bismuth tantalum oxide Bi4Ta2O11 [P-1, #2] by r2SCAN shifted to the HSE06 gap+SOC -> refractive index at long wavelengths 2.36, electronic permittivity 5.57, refractive index at 589 nm 2.46, birefringence at long wavelengths 0.040, birefringence at 589 nm 0.042, Abbe number 18
ruthenium niobium sulfide RuNb4S8 [P63/mmc, #194] by r2SCAN -> states at the Fermi level per eV per atom of its element (Ru 4d) 0.48, states at the Fermi level per eV per atom of its element (Nb 4d) 0.46, states at the Fermi level per eV per atom of its element (S 3p) 0.11
silver copper plutonium oxide AgCuPuO5 [C2/c, #15] by r2SCAN+U -> field gradient Vzz (Ag) 11.6 ×10²¹ V/m², field gradient's asymmetry (Ag) 0.78, field gradient Vzz (Cu) -15.3 ×10²¹ V/m², field gradient's asymmetry (Cu) 0.04, quadrupole coupling size (Cu) 81.4 MHz, highest NQR line (Cu) 40.7 MHz
TaRhCu [Imm2] by r2SCAN -> resistivity times mean free path along worst axis 21.2 ×10⁻¹⁶ Ω m²
Rb2AlPu3O12 [C2/m] by r2SCAN+U -> mean Bader charge (Rb) 0.92 e, mean Bader charge (Al) 2.60 e, mean Bader charge (Pu) 2.76 e, mean Bader charge (O) -1.06 e
C9H4S4 [C2/c, #15] by HSE06 -> computed least direct gap 2.71 eV, computed band gap with spin-orbit coupling 2.71 eV
potassium lead fluoride K2Pb3F8 [C2/m, #12] by HSE06 -> computed least direct gap 4.58 eV, computed band gap with spin-orbit coupling 4.23 eV, computed least direct gap with spin-orbit coupling 4.33 eV
intermetallic PtCu15Zn4 [P4/mmm, #123] by r2SCAN -> absorption of a small sphere in water (400 to 700 nm) 26 μm²/μm³, absorption of a small sphere in water (700 to 1350 nm) 1.5 μm²/μm³